| Compound | Functional | Remark | Shortest Fe-Fe distance [Å] |
|---|---|---|---|
| Σ3 (112)[1-10] symmetric tilt grain boundary in bcc Fe | r2SCAN | r2SCAN probably overstates its magnetism | 2.45 |